Simulation summary

According to r2SCAN, the (001) surface of GdAl23GeSi5O48 in Pm (remark: may be polar) has a surface energy σ of 1.19 J/m². At the r²SCAN+rVV10 level, the (103) facet of BeGa2Te4 in No. 82 shows a surface energy σ of 0.56 J/m². At the r²SCAN+rVV10 level, the (331) facet of As8Rh9 in No. 225 (remark: perhaps lowered by a distortion) shows a surface energy σ of 1.07 J/m². At the r2SCAN level, the (001) surface of NbAlSb in P4/nmm shows a surface energy σ of 0.65 J/m². According to r²SCAN+rVV10, the (001) facet of Cs2HfTe3 in No. 63 has a surface energy σ of 0.31 J/m². At the r²SCAN+rVV10 level, the (102) facet of AsBr4S4Sb3 in No. 1 shows a surface energy σ of 0.25 J/m². According to r2SCAN, the (110) facet of Al2BeCoTi2 in No. 63 has a surface energy σ of 1.76 J/m². According to r2SCAN, the (001) surface of Ta2O5 in I4/m has a surface energy σ of 0.92 J/m². According to r²SCAN+rVV10, the (130) facet of AgNa3S6Sn2 in No. 12 has a surface energy σ of 0.56 J/m². At the r²SCAN+rVV10 level, the (11-23) facet of Pb3Te4 in No. 166 shows a surface energy σ of 0.29 J/m². According to r2SCAN, the (10-12) facet of N2TaW in No. 187 has a surface energy σ of 2.17 J/m². At the r2SCAN level, the (001) facet of Ge2Mo3Si4 in No. 129 shows a surface energy σ of 1.53 J/m². According to r2SCAN, the (201) facet of NiRuW2 in No. 59 (spin polarisation off) has a surface energy σ of 2.96 J/m². At the r2SCAN level, the (102) surface of LiCdAlP2 in I212121 shows a surface energy σ of 0.73 J/m². At the r2SCAN level, the (110) facet of OTa3V in No. 8 shows a surface energy σ of 2.11 J/m². According to r2SCAN, the (11-1) facet of Ga16SbY7 in No. 8 has a surface energy σ of 0.95 J/m². At the r²SCAN+rVV10 level, the (001) facet of Te4Th in No. 125 shows a surface energy σ of 0.15 J/m². At the r2SCAN level, the (11-23) facet of Ca21HgSn6Te28 in No. 148 (remark: may be polar) shows a surface energy σ of 0.41 J/m². At the r2SCAN level, the (001) facet of O2Ti-OI in No. 61 shows a surface energy σ of 1.23 J/m². In experiments on O2Ti (brookite, Pbca), the mean surface energy is 1 J/m² (calorimetry). At the r2SCAN level, the (11-23) facet of Ir3P3Pt5 in No. 160 shows a surface energy σ of 1.58 J/m². At the r2SCAN level, the (221) facet of L12 Fe3Ge shows a surface energy σ of 1.97 J/m². At the r²SCAN+rVV10 level, the (111) surface of BaLuYSn2Se in Amm2 shows a surface energy σ of 0.71 J/m². According to r2SCAN, the (10-12) facet of Hf3Si3V2 in No. 193 has a surface energy σ of 2.36 J/m². At the r2SCAN level, the (10-14) facet of BiLi2NbO6 in No. 146 (remark: may be polar) shows a surface energy σ of 0.99 J/m². At the r²SCAN+rVV10 level, the (10-11) facet of Lu2N2Zr in No. 164 shows a surface energy σ of 1.74 J/m². At the r2SCAN level, the (411) facet of O7Pa2Pb2 in No. 227 shows a surface energy σ of 0.85 J/m². According to r2SCAN, the (0001) facet of GePtZr in No. 187 (remark: perhaps lowered by a distortion) has a surface energy σ of 1.12 J/m². According to r2SCAN, the (0001) facet of Hf9N4S8 in No. 164 has a surface energy σ of 0.80 J/m². According to r²SCAN+rVV10, the (210) facet of Al5As3S2Se in No. 26 (remark: perhaps lowered by a distortion) has a surface energy σ of 0.72 J/m². At the r2SCAN level, the (112) facet of Ru4Si5Ti in No. 123 shows a surface energy σ of 1.83 J/m². According to r²SCAN+rVV10, the (104) facet of Cd14Te16Ti in No. 111 (remark: may be polar) has a surface energy σ of 0.37 J/m². According to r²SCAN+rVV10, the (11-28) surface of PbI2 in P63/mmc has a surface energy σ of 0.21 J/m².